Simulation summary

We ran MACE-MPA-0 (machine-learned potential) on the (100) facet of Ca2CuO2Cl2 (space group I4/mmm, No. 139) (slab thickness = 3.8 Å) and found that its surface energy σ is 0.56 J m-2.
We ran SG4 on the (10-10) facet of Hf3PtAl3Ge2 (space group P-62m, No. 189) (slab thickness = 11.7 Å) and found that its work function Φ is 3.64 eV.
We ran HISS on NpSi (space group Cmcm, No. 63) and found that its calculated band gap Eg is 0.00 eV.
When the neutral Zr vacancy in Zr2MoSi6 (space group C222, No. 21) (36-atom supercell, elemental reference states) is calculated with PET-MAD-S 1.6 (machine-learned potential), the formation energy E_f is 4.16 eV.
We ran GAM on the (10-10) surface of Ti3MoRh2 (space group P-3m1) (3.8 Å film) (remark: doubtful: it includes the strain energy of another functional's geometry) and found that its surface energy σ is 2.81 J m-2.
We ran HSE06 on Ti on the Ca site in K2NiF4-type Ca2SiO4 (on 1 of 10 sublattice sites) (remark: doubtful: it includes the strain energy of another functional's geometry) and found that its substitutional energy is 2.66 eV.
We ran EAM (force field) on the (010) facet of Ta5Pd (space group Cmmm, No. 65) (slab thickness = 6.7 Å) and found that its surface energy σ is 2.21 J m-2.
When Sn3SiSeO7 (space group C2, No. 5) is calculated with LDA (remark: doubtful: it includes the strain energy of another functional's geometry), the energy of mixing ΔE_mix (reference states: Sn3SiO8 and Sn3SiSe8, both in space group C222) is 164.7 meV/atom.
When the neutral Mn self-interstitial in LaMn4Al8 (space group I4/mmm, No. 139) (26-atom supercell, elemental reference states) is calculated with MACE-MPA-0 (machine-learned potential) (remark: not the ground state), the formation energy E_f is 2.02 eV.
We ran HISS on the (11-20) facet of LiCrSe2 (space group R-3m, No. 166) (slab thickness = 7.3 Å) and found that its largest on-site spin moment is 3.246 μB.
When Cu2CdGeSTe3 (space group Cm, No. 8) is calculated with PBEsol, the V/N is 25.5 Å^3/atom.
When the (110) surface of Sn4BiTe5 (space group I4/m) (7.0 Å film) is calculated with r2SCAN+SOC, the density of electronic states g(E) within roughly 0.2 eV on either side of the Fermi level is 0.207 states/eV per atom.